K2NaScBi2 in Ibam by DFT-HSE06 => calculated bandgap 1.4 eV
HfGe in Fm-3m by DFT-PBE => volume 20 Å³/atom
V11Ir2Si3 in Pmm2 by DFT-r2SCAN => volume 13 Å³/atom
CsCr2OS2 in P4/mmm by DFT-r2SCAN => formation enthalpy -1.5 eV atom⁻¹
KCuHfS3 in Cmcm by the study of doping limits (r²SCAN+rVV10, against HSE06's band edges) => VBM-referenced Fermi energy at the hole-doping limit -0.71 eV, n-type doping limit below the conduction band minimum 0.16 eV
CuC6N2H8Cl in C2/c by r²SCAN+rVV10 => vacuum level difference across the freestanding monolayer 0.00 eV
KCr3O8 in C2/m by r²SCAN+rVV10 => ρ 3.14 g/cm³, E_hull (compound itself excluded from the hull) -16 meV per atom, crystal binding energy relative to isolated atoms 5.00 eV atom⁻¹
TaWTe4 in C2/m by r²SCAN+rVV10 => formation enthalpy -0.3 eV atom⁻¹
PrFe2SiC in Cmcm by DFT-PBE => formation enthalpy -0.4 eV atom⁻¹
Cs2KRhF6 in Fm-3m by DFT-r2SCAN => ρ 4.66 g/cm³, E_hull (compound itself excluded from the hull) -62 meV per atom, crystal binding energy relative to isolated atoms 3.96 eV atom⁻¹; vs expt.: density = 4.59 g/cm³ (elpasolite, powder)
KTaS2 in P63/mmc by DFT-r2SCAN => net magnetization 0.0 μB per atom
Ta3AlC2 MAX phase by DFT-PBE => net magnetization 0.0 μB per atom